DFT results

compound	case	theory	remark	initial-state O 1s core-level binding energy shift relative to the O average in the defect-free film [eV]	initial-state O 1s core-level binding energy shift relative to the same atom in the defect-free structure [eV]
a-InGaZnO (In:Ga:Zn = 10:1:1)	O atom (neighbours Ga at 1.82 Å (which has 4 O), In at 2.08 Å (4 O), In at 2.17 Å (5 O); 2.42 Å from the defect) at an O vacancy (charge +2; the missing O was bonded to 3 In and 1 Ga; nearest metals Ga at 2.2 Å, In at 2.3 Å, In at 2.8 Å and Ga at 3.9 Å)	r2SCAN meta-GGA	not checked against measurements; a learned potential made the glass; includes a lasting rearrangement of the glass; without the cell's charged background, about 0.2 eV higher per unit of positive charge; with the core hole its sign may differ	0.42	0.60
amorphous indium gallium oxide with an atomic In:Ga ratio of 2:1	O atom (bonded to 3 In and 1 Ga; to 2 In and 1 Ga without the defect; 2.93 Å from the defect) at an O vacancy with one H 2.6 Å away (charge -1; as H on metal; the missing O was bonded to 3 In and 1 Ga; the metals nearest to the vacant site are In at 1.7 Å, Ga at 2.2 Å, In at 2.2 Å, Ga at 2.5 Å and Ga at 3.5 Å)	r2SCAN meta-GGA	not checked against measurements; a learned potential made the glass; metals trap two of the electrons, and in HSE06 such forms are almost never as stable as charge +1; without the cell's charged background, about 0.2 eV higher per unit of positive charge; with the core hole its sign may differ	0.75	0.08
amorphous gallium zinc oxide with an atomic Ga:Zn ratio of 1:1	O atom (bonded to 2 Ga and 1 Zn; 2.90 Å from the defect) at an O vacancy holding one H (charge +1; as H on metal; the missing O was bonded to 2 Ga and 1 Zn; nearest metals Ga at 1.8 Å, Zn at 2.1 Å, Ga at 2.8 Å, Zn at 2.9 Å and Ga at 3.2 Å)	r2SCAN meta-GGA	not checked against measurements; a learned potential made the glass; without the cell's charged background, about 0.2 eV higher per unit of positive charge; with the core hole its sign may differ	0.10	0.17
amorphous In-Ga-Zn oxide (In:Ga:Zn = 2:1:3)	O atom (bonded to 1 In, 1 Ga and 1 Zn; 2.95 Å from the defect) at an O vacancy holding one H (charge -1; as H on metal; the missing O was bonded to 2 In, 1 Ga and 1 Zn; nearest metals In at 2.0 Å, In at 2.2 Å, Zn at 2.5 Å, Ga at 3.0 Å and Zn at 3.1 Å)	r2SCAN meta-GGA	not checked against measurements; a learned potential made the glass; metals trap two of the electrons, and in HSE06 such forms are almost never as stable as charge +1; without the cell's charged background, about 0.2 eV higher per unit of positive charge; with the core hole its sign may differ	-0.28	-0.14
a-InGaZnO (In:Ga:Zn = 3:2:1)	O atom (bonded to 2 In and 1 Ga; to 2 In, 1 Ga and 1 Zn without the defect; 3.62 Å from the defect) at an O vacancy holding one H (charge +1; as H on metal; the missing O was bonded to 1 In, 1 Ga and 1 Zn; nearest metals Ga at 1.7 Å, In at 2.0 Å, Zn at 3.2 Å, Ga at 3.2 Å and In at 3.7 Å)	r2SCAN meta-GGA	not checked against measurements; a learned potential made the glass; includes a lasting rearrangement of the glass; without the cell's charged background, about 0.2 eV higher per unit of positive charge; with the core hole its sign may differ	-0.46	-0.48
amorphous indium gallium oxide with an atomic In:Ga ratio of 1:5	O atom (bonded to 1 In and 2 Ga; 2.80 Å from the defect) at interstitial H (charge +1; as a hydroxyl; nearest metals Ga at 2.3 Å, Ga at 2.5 Å, Ga at 2.6 Å, Ga at 2.7 Å and Ga at 2.9 Å)	r2SCAN meta-GGA	not checked against measurements; a learned potential made the glass; without the cell's charged background, about 0.2 eV higher per unit of positive charge; with the core hole its sign may differ	0.25	0.52
amorphous indium gallium oxide with an atomic In:Ga ratio of 1:2	O atom (bonded to 1 In and 2 Ga; 2.79 Å from the defect) at an O vacancy (charge +2; the missing O was bonded to 3 Ga; nearest metals Ga at 2.0 Å, Ga at 2.1 Å, Ga at 2.2 Å, In at 3.2 Å and Ga at 3.7 Å)	r2SCAN meta-GGA	not checked against measurements; a learned potential made the glass; includes a lasting rearrangement of the glass; without the cell's charged background, about 0.2 eV higher per unit of positive charge; with the core hole its sign may differ	-0.32	-0.28
amorphous indium gallium oxide with an atomic In:Ga ratio of 1:1	O atom (neighbours Ga at 1.82 Å (which has 5 O), In at 2.19 Å (5 O), In at 2.23 Å (6 O), In at 2.58 Å (7 O); 2.36 Å from the defect) at an O vacancy with one H 2.4 Å away (charge -1; as H on metal; the missing O was bonded to 1 In and 2 Ga; the metals nearest to the vacant site are Ga at 1.3 Å, In at 1.9 Å, Ga at 2.2 Å, Ga at 3.6 Å and In at 3.6 Å)	r2SCAN meta-GGA	not checked against measurements; a learned potential made the glass; metals trap two of the electrons, and in HSE06 such forms are almost never as stable as charge +1; without the cell's charged background, about 0.2 eV higher per unit of positive charge; with the core hole its sign may differ	-0.54	-1.11
amorphous indium zinc oxide with an atomic In:Zn ratio of 1:3	O atom (bonded to 2 In and 2 Zn; 3.14 Å from the defect) at an O vacancy holding one H (charge -1; as H on metal; the missing O was bonded to 1 In and 3 Zn; nearest metals In at 1.5 Å, Zn at 1.8 Å, Zn at 1.9 Å, Zn at 2.2 Å and In at 3.3 Å)	r2SCAN meta-GGA	not checked against measurements; a learned potential made the glass; it may ionize in a larger cell; metals trap two of the electrons, and in HSE06 such forms are almost never as stable as charge +1; without the cell's charged background, about 0.2 eV higher per unit of positive charge; with the core hole its sign may differ	-0.01	0.12
amorphous Ga-Zn oxide (Ga:Zn = 5:1)	O atom (bonded to 3 Ga; 3.12 Å from the defect) at interstitial H (charge +1; as a hydroxyl; nearest metals Ga at 2.3 Å, Ga at 2.4 Å, Ga at 2.7 Å, Ga at 2.9 Å and Ga at 3.0 Å)	r2SCAN meta-GGA	not checked against measurements; a learned potential made the glass; without the cell's charged background, about 0.2 eV higher per unit of positive charge; with the core hole its sign may differ	-0.14	-0.15
amorphous InGaZnO₄ cooled from the melt at 3 K/ps	O atom (bonded to 1 In, 1 Ga and 1 Zn; 2.49 Å from the defect) at interstitial H (charge -1; as H on metal; nearest metals In at 1.8 Å, Zn at 2.5 Å, Ga at 2.9 Å, In at 3.1 Å and Ga at 3.1 Å)	r2SCAN meta-GGA	not checked against measurements; a learned potential made the glass; usually not the lowest form at this charge; includes a lasting rearrangement of the glass; without the cell's charged background, about 0.2 eV higher per unit of positive charge; with the core hole its sign may differ	-0.29	0.20
a-InGaZnO (In:Ga:Zn = 1:3:6)	O atom (bonded to 2 Ga and 1 Zn; 2.87 Å from the defect) (the higher in shift of 2 such) at an O vacancy holding one H (charge +1; as H on metal; the missing O was bonded to 1 Ga and 3 Zn; nearest metals Ga at 1.8 Å, Zn at 2.0 Å, Zn at 2.3 Å, Zn at 2.8 Å and Ga at 3.4 Å)	r2SCAN meta-GGA	not checked against measurements; a learned potential made the glass; without the cell's charged background, about 0.2 eV higher per unit of positive charge; with the core hole its sign may differ	0.51	0.27
amorphous gallium zinc oxide with an atomic Ga:Zn ratio of 1:5	O atom (bonded to 1 Ga and 2 Zn; 3.50 Å from the defect) at an O vacancy (charge +2; the missing O was bonded to 1 Ga and 3 Zn; nearest metals Ga at 2.0 Å, Zn at 2.1 Å, Zn at 2.6 Å, Zn at 2.7 Å and Ga at 3.2 Å)	r2SCAN meta-GGA	not checked against measurements; a learned potential made the glass; without the cell's charged background, about 0.2 eV higher per unit of positive charge; with the core hole its sign may differ	-0.35	-0.27
amorphous indium gallium oxide with an atomic In:Ga ratio of 3:1	O atom (bonded to 2 In and 1 Ga; 3.68 Å from the defect) at an O vacancy (charge +2; the missing O was bonded to 2 In and 1 Ga; nearest metals Ga at 2.0 Å, In at 2.5 Å, In at 3.0 Å, In at 3.2 Å and Ga at 3.4 Å)	r2SCAN meta-GGA	not checked against measurements; a learned potential made the glass; includes a lasting rearrangement of the glass; without the cell's charged background, about 0.2 eV higher per unit of positive charge; with the core hole its sign may differ	-0.04	0.04
amorphous In-Zn oxide (In:Zn = 1:1)	O atom (bonded to 1 In and 3 Zn; 3.33 Å from the defect) at interstitial H (charge -1; as a hydroxyl; nearest metals Zn at 2.4 Å, Zn at 2.5 Å, Zn at 2.6 Å, Zn at 2.8 Å and In at 3.3 Å)	r2SCAN meta-GGA	not checked against measurements; a learned potential made the glass; it may ionize in a larger cell; metals trap two of the electrons, and in HSE06 such forms are almost never as stable as charge +1; without the cell's charged background, about 0.2 eV higher per unit of positive charge; with the core hole its sign may differ	-0.41	0.00
a-InGaZnO (In:Ga:Zn = 1:4:1)	O atom (bonded to 1 In, 2 Ga and 1 Zn; to 2 Ga and 1 Zn without the defect; 2.54 Å from the defect) at an O vacancy (charge 0; the missing O was bonded to 1 In and 2 Ga; nearest metals Ga at 1.3 Å, In at 1.9 Å, Ga at 2.0 Å, Zn at 3.3 Å and Ga at 3.4 Å)	r2SCAN meta-GGA	not checked against measurements; a learned potential made the glass; with the core hole its sign may differ	0.37	0.39
a-InGaZnO (In:Ga:Zn = 2:3:1)	O atom (bonded to 1 In and 3 Ga; 3.13 Å from the defect) at an O vacancy (charge 0; the missing O was bonded to 1 In and 2 Ga; nearest metals Ga at 1.5 Å, In at 1.9 Å, Ga at 2.4 Å, Ga at 3.3 Å and Ga at 3.7 Å)	r2SCAN meta-GGA	not checked against measurements; a learned potential made the glass; with the core hole its sign may differ	0.11	0.22
amorphous indium zinc oxide with an atomic In:Zn ratio of 5:1	O atom (bonded to 4 In; 3.95 Å from the defect) at an O vacancy holding one H (charge +1; as H on metal; the missing O was bonded to 3 In; nearest metals In at 1.9 Å, In at 2.0 Å, In at 2.1 Å, In at 3.6 Å and In at 3.7 Å)	r2SCAN meta-GGA	not checked against measurements; a learned potential made the glass; without the cell's charged background, about 0.2 eV higher per unit of positive charge; with the core hole its sign may differ	0.10	0.09
amorphous Ga-Zn oxide (Ga:Zn = 1:2)	O atom (bonded to 1 Ga and 2 Zn; 3.18 Å from the defect) at interstitial H (charge +1; as a hydroxyl; nearest metals Zn at 2.3 Å, Zn at 2.5 Å, Ga at 2.6 Å, Zn at 2.8 Å and Zn at 2.9 Å)	r2SCAN meta-GGA	not checked against measurements; a learned potential made the glass; without the cell's charged background, about 0.2 eV higher per unit of positive charge; with the core hole its sign may differ	0.02	0.10
amorphous indium zinc oxide with an atomic In:Zn ratio of 1:5	O atom (bonded to 1 In and 3 Zn; 3.95 Å from the defect) at an O vacancy (charge 0; the missing O was bonded to 2 In and 2 Zn; nearest metals Zn at 1.7 Å, In at 1.9 Å, In at 2.3 Å, Zn at 2.3 Å and Zn at 2.9 Å)	r2SCAN meta-GGA	not checked against measurements; a learned potential made the glass; it may ionize in a larger cell; with the core hole its sign may differ	0.14	0.06
amorphous Ga2O3	O atom (bonded to 3 Ga; 2.92 Å from the defect) at an O vacancy (charge +2; the missing O was bonded to 3 Ga; nearest metals Ga at 1.6 Å, Ga at 2.0 Å, Ga at 2.1 Å, Ga at 3.6 Å and Ga at 3.6 Å)	r2SCAN meta-GGA	not checked against measurements; a learned potential made the glass; includes a lasting rearrangement of the glass; without the cell's charged background, about 0.2 eV higher per unit of positive charge; with the core hole its sign may differ	0.95	-0.09
a-InGaZnO (In:Ga:Zn = 4:1:1)	O atom (bonded to 4 In; 3.28 Å from the defect) at an O vacancy holding one H (charge +1; as H on metal; the missing O was bonded to 4 In; nearest metals In at 2.1 Å, In at 2.3 Å, In at 2.5 Å, In at 2.6 Å and Ga at 3.3 Å)	r2SCAN meta-GGA	not checked against measurements; a learned potential made the glass; without the cell's charged background, about 0.2 eV higher per unit of positive charge; with the core hole its sign may differ	0.27	0.09
amorphous gallium zinc oxide with an atomic Ga:Zn ratio of 2:1	O atom (neighbours Ga at 1.93 Å (which has 5 O), Zn at 1.97 Å (4 O), Ga at 1.98 Å (4 O), Zn at 2.08 Å (4 O); 2.44 Å from the defect) at interstitial H (charge -1; as H on metal; nearest metals Zn at 1.7 Å, Ga at 1.7 Å, Ga at 2.8 Å, Ga at 3.0 Å and Ga at 3.4 Å)	r2SCAN meta-GGA	not checked against measurements; a learned potential made the glass; usually not the lowest form at this charge; without the cell's charged background, about 0.2 eV higher per unit of positive charge; with the core hole its sign may differ	-0.08	-0.37
a-InGaZnO (In:Ga:Zn = 1:2:1)	O atom (neighbours Ga at 1.85 Å (which has 4 O), Zn at 1.92 Å (4 O), In at 2.06 Å (4 O); 3.03 Å from the defect) at an O vacancy (charge 0; the missing O was bonded to 1 In, 1 Ga and 1 Zn; nearest metals Ga at 1.7 Å, Zn at 1.7 Å, In at 2.9 Å, Ga at 3.1 Å and Ga at 3.2 Å)	r2SCAN meta-GGA	not checked against measurements; a learned potential made the glass; includes a lasting rearrangement of the glass; with the core hole its sign may differ	0.61	0.37
a-InGaZnO (In:Ga:Zn = 3:1:1)	O atom (bonded to 1 In and 2 Ga; 2.98 Å from the defect) at an O vacancy (charge 0; the missing O was bonded to 4 In; nearest metals In at 1.8 Å, In at 1.9 Å, In at 2.3 Å, In at 2.8 Å and Zn at 3.8 Å)	r2SCAN meta-GGA	not checked against measurements; a learned potential made the glass; the structure isn't a minimum in HSE06; includes a lasting rearrangement of the glass; with the core hole its sign may differ	0.31	0.07
a-InGaZnO (In:Ga:Zn = 2:1:2)	O atom (bonded to 2 In and 2 Zn; 2.93 Å from the defect) at interstitial H (charge -1; as a hydroxyl; nearest metals In at 2.6 Å, Zn at 2.6 Å, Zn at 2.6 Å, In at 2.7 Å and In at 2.8 Å)	r2SCAN meta-GGA	not checked against measurements; a learned potential made the glass; it may ionize in a larger cell; metals trap two of the electrons, and in HSE06 such forms are almost never as stable as charge +1; without the cell's charged background, about 0.2 eV higher per unit of positive charge; with the core hole its sign may differ	-0.12	-0.20